HSE06-D3(BJ)//r²SCAN+rVV10 gives the reaction MoO2Br2 → MoO2Br* + Br* at a full inhibitor layer of bis(dimethylamino)dimethylsilane (bound by SiMe2(NMe2)2 + H* → SiC4H12N* + C2H7N; 1.8 per nm²), less one molecule per cell, on amorphous Al₂O₃ surface with an OH density of 7.2 nm⁻² (1.11 nm² supercell) (remark: not checked against measurements; one patch of a glass that a learned potential made; the slab has a lower form) a transition-state energy (relative to the separated reactants) of -0.41 eV, an activation barrier (from the adsorbed state) of 1.33 eV, a shift of the transition-state energy by the inhibitor (inhibited less uninhibited surface, each at its best site) of 0.20 eV and a reaction energy (from the separated reactants to the adsorbed products) of -1.28 eV.
r²SCAN + Boltzmann transport with a constant mean free path predicts that Sn4P3 (space group R-3m) (r2SCAN structure) (remark: this method missed its lab check; the mean Hall coefficient's sign depends on the scattering that is assumed) has an ordinary weak-field Hall coefficient at 295 K (negative if electron-like) (field along a) of 1.98 ×10⁻¹⁰ m³/C, an ordinary weak-field Hall coefficient at 295 K (negative if electron-like) (field along c) of 3.53 ×10⁻¹⁰ m³/C and an ordinary weak-field Hall coefficient at 295 K (negative if electron-like) (averaged over directions) of 2.49 ×10⁻¹⁰ m³/C.
RPBE//rev-vdW-DF2 gives the reaction Ir(MeCp)(chd)(g) + 24 H2O(g) → Ir(s) + 12 CO2(g) + 63/2 H2(g) (chd: 1,3-cyclohexadiene) (remark: this method missed its lab check, putting depositions too far uphill) an electronic reaction energy of 9.21 eV, a reaction free energy with each gas at 1 bar (200 °C) of -5.76 eV, a reaction free energy with each gas at 1 bar (300 °C) of -7.72 eV and a reaction free energy with each gas at 1 bar (400 °C) of -9.77 eV.
DD-r²SCAN gives the V_{N}-Si_{Ga} complex in hexagonal GaN (spin magnetic moments of 1 and 0 μB in charge states +3 and +2, respectively, metastable in charge state +3) (remark: one charge is never the lowest (negative U); the pair isn't bound at some charges) a mass-weighted displacement ΔQ between the charge states (+3/+2) of 2.98 amu^½ Å and a largest displacement of an atom between the charge states (+3/+2) of 0.24 Å.
ωB97M-V//ωB97X-D3(BJ) gives the gas-phase ion-pair dissociation e⁻ + SiHFCl → SiHF⁺ + Cl⁻ + e⁻ (remark: not checked against measurements) a thermochemical threshold energy at 0 K of 9.13 eV.
HSE06 predicts that B on Si's site in 4H-SiC (space group P63mc) (4H polytype, charge 0, spin 1/2, on the hexagonal site of Si, about Cs symmetry, nucleus: Si with 4 C at 1.86 to 1.89 Å, 1.86 Å from the atom with the most spin, mean of 2 alike) has a net spin on the atom (in its Voronoi cell) of 0.006 electrons, a net s spin on the atom (in its PAW sphere) of -0.003 electrons, a net p spin on the atom (in its PAW sphere) of -0.006 electrons and a net d spin on the atom (in its PAW sphere) of 0.010 electrons.
B3LYP-D4/C-PCM predicts that aqueous Si-O scission with HF₂⁻ as the etching species (Si(OH)₂F-OSiH₃ cluster for SiO₂) (plus 3 explicit H2O, etchant conc. 1 M, proceeding associatively) (remark: this method missed its lab check) has a Gibbs energy rise at 25 °C (between the two points that set ωB97M-V's barrier) of 50.5 kJ/mol.
HSE06 (relaxed in HSE06) gives one added water molecule (whole or as two hydroxyls) in amorphous In-Ga-Zn oxide (In:Ga:Zn = 1:4:1) (at a site beside a void where it rests at charge 0 as a whole molecule, with O bonded to In at 2.31 Å) (remark: a learned potential made the glass; not checked against measurements, and a related check on crystals missed; one site in one model) an energy as two hydroxyls less that as the whole molecule of 0.07 eV.
DD-RSH-CAM gives a La_{Mo} center in 2H-MoSe₂ (remark: this method missed its lab check) a highest stable charge of 0.00 e.
optB88-vdW//rev-vdW-DF2 predicts that SiH₄* + Cl* → SiH₃* + HCl* over the Ni-terminated δ-Ni₂Si (100) surface (cell axes b < a < c) (remark: the same calculation in rev-vdW-DF2 missed its lab check) has an activation barrier from the separately adsorbed reactants of 1.04 eV.
CCSD(T)//ωB97X-D3(BJ) gives gaseous Te(vinyl)2 (name: divinyltellurium) (remark: not checked against measurements) a vertical ionization energy of 7.83 eV and an adiabatic ionization energy of 7.69 eV.
transition-state theory on ωB97M-V//PBE0-D3(BJ) predicts that the gas-phase reaction TaCl4(OiPr) → TaCl4(OH) + propene (remark: not checked against measurements) has a log10 of the high-pressure rate constant in s⁻¹ (200 °C) of -3.0, a log10 of the high-pressure rate constant in s⁻¹ (300 °C) of 0.0 and a log10 of the high-pressure rate constant in s⁻¹ (400 °C) of 2.1.